Computed values

1. Ti3Cu (No. 123): r2SCAN bulk modulus 126 GPa
2. Ga4AlSbAs4 (No. 160): MACE-MPA-0 (machine-learned potential) bulk modulus 60 GPa
3. NbNiCo4 (F-43m): PBEsol bulk modulus 234 GPa
4. CaZnSi (No. 109): HSE06 bulk modulus 59 GPa